DFT results

DFT-r2SCAN predicts that WSc2MgO4N2 (P1, #1) has a volume of 11.4 Å³/atom.